Task: estimate the r²SCAN+U result for MgCu₃Si₄O₁₂ (P2/m).
Answer: incompressibility 46 GPa